Calculations on cadmium incorporated on the tin sublattice (CdSn) in zeta-Cu10Sn3 (P6_3/m) (1 in 6) with r2SCAN (remark: doubtful) yield an average DOS within approximately ±0.4 eV of the Fermi level of 0.214 states/eV per atom.

With PBEsol, we obtain for tetragonal Fr5AuBr4 (I4/mmm) an electron effective mass of 0.41 m0.

With HSE06, we obtain for a (010)-oriented surface of orthorhombic AgIn5 (Cmmm) (19.6 Å film) a calculated E_gap of 0.00 eV.

Calculations on cubic ScHfCoCu (F-43m) with PBEsol yield a V/N of 15.5 Å3/atom.